Calculated properties

rev-vdW-DF2 predicts that 4H-tin(IV) sulfide (+4.5% (0001) biaxial strain) has an E(ε) − E(0) of 36.08 meV per atom and an average in-plane stress (tensile positive) of 5.286 GPa.